DFT results

crystal	symmetry	theory	result
orthorhombic CrMoW6	Cmmm	r2SCAN	partial DOS of W 5d states at EF per eV and W atom 0.29; partial DOS of Mo 4d states at EF per eV and Mo atom 0.35; partial DOS of Cr 3d states at EF per eV and Cr atom 0.69
Mn2NiPtN	P4/mmm	r2SCAN	dNN(Ni–N) 1.89 angstrom; dNN(Mn–N) 1.98 angstrom; dNN(Mn–Pt) 2.74 angstrom
Sr6Pd2PtN	P21/c	r2SCAN	E_form -0.6 eV/atom
triclinic B2S5Sr2	P1	r²SCAN+rVV10	electron band mass 2.60 m_e
tetragonal Pt2SrZn2	I4/mmm	r2SCAN	partial DOS of Sr 4d states at EF per eV and Sr atom 0.29; partial DOS of Pt 5d states at EF per eV and Pt atom 0.23; partial DOS of Zn 3d states at EF per eV and Zn atom 0.008
rhombohedral AsAtCa2	R-3m	r²SCAN+rVV10	me* in the ab plane 0.45 m_e; electron effective mass along [001] 0.52 m_e
orthorhombic In4Rh2Zr5	Pbam	r2SCAN	reflectance at 450 nm 51 %; reflectance at 550 nm 54 %; reflectance at 633 nm 56 %; reflectance at 650 nm 57 %
tetragonal CuPtSb2Sr	P4/nmm	r2SCAN	E_form -0.7 eV/atom
rhombohedral Ba4O12Ru2W	R3m	r2SCAN	electron density-of-states effective mass 6.4 m_e; CB effective density of states at 300 K 4.1e+20 per cm³; ΔE to next CB (same spin) 0.09 eV; separation between Ec↑ and Ec↓ 0.53 eV; hole mass 3.4 m_e; mdh* 4.3 m_e
CaIn2Sn2	Cmcm	r2SCAN	atomic volume 26 Å³ per atom
HfCoIn5	P4/mmm	r2SCAN	spectral position of the reflectivity minimum 650 nm; R_min at the reflectivity dip 51 %
Rh2Al	Pnma	r2SCAN	dNN(Rh–Al) 2.51 angstrom
tetragonal Al3Pt2Rh	P4/mmm	r2SCAN	lightness in the CIE L*a*b* color space 72; a* coordinate in CIELAB color space 7; CIELAB b* 2; C* 7
orthorhombic Ca2Cl6Mn	Pnnm	r²SCAN+U+rVV10 shifted to the HSE06 gap	direct absorption onset at α = 1 μm⁻¹ 6.36 eV; theoretical optical absorption onset relative to Eg 0.82 eV; direct absorption onset at α = 10 μm⁻¹ 6.78 eV; absorption coefficient at 589 nm from direct transitions 0.00 per μm; theoretical maximum power conversion efficiency of a 0.5 μm thick solar cell from direct absorption 0.0 %
orthorhombic CH4N3Rb	Pnma	HSE06	theoretical band-gap energy 5.4 eV
CaAl2S4	Cccm	r2SCAN	elastic constant C44 13.0 GPa; elastic constant C55 26.8 GPa; elastic constant C66 29.4 GPa
tetragonal MgPd6Pt	P4/mmm	r2SCAN	magnitude of the Pt spin magnetic moment with spin-orbit coupling 0.00 Bohr magnetons; total spin moment M_spin with spin–orbit coupling (SOC) 0.00 μB per formula unit
hexagonal Ba4Cu2RhZn	P-6m2	r²SCAN+rVV10	imaginary part of the interband dielectric function at 3 eV 4.9; imaginary part of the interband dielectric function at 5 eV 2.5
La6InBi2Te3	C2/m	r²SCAN+rVV10	ρλ product along the least favorable axis 48.6 ×10⁻¹⁶ Ω m²
orthorhombic Bi6Br12Ca5O8	Immm	r2SCAN	occupation n_6s per Bi atom 1.8; occupied Bi 6s band centre relative to the VBM -8.31 eV; occupation n_6p per Bi atom 1.4; occupied Bi 6p band centre relative to the VBM -3.20 eV; occupation n_2p per O atom 5.0; occupied O 2p band centre relative to the VBM -2.37 eV
orthorhombic Pd3Se	Cmcm	r2SCAN	selenium electric field gradient (Vzz) 6.86 ×10²¹ V/m²; (Vxx − Vyy)/Vzz at the Se site 0.36
hexagonal Ca3GaN3	P6_3/m	r²SCAN+SOC	energy separation of the spin-split valence bands 0.00 meV; k-linear spin-splitting coefficient of the valence band 0.00 eV Å; spin splitting ΔCB 0.00 meV; k-linear conduction-band spin-splitting coefficient 0.00 eV Å
tetragonal Ca3In5Ni2	P4/mbm	r2SCAN	hyperbolic window width 0.00 eV; mean imaginary part of the interband dielectric function from 800 to 2500 nm 41
hexagonal AsCa2Cu2P	P-6m2	HSE06	theoretical min. direct gap 1.30 eV; theoretical E_gap with SO coupling 0.41 eV; theoretical SOC-corrected minimum direct gap 1.27 eV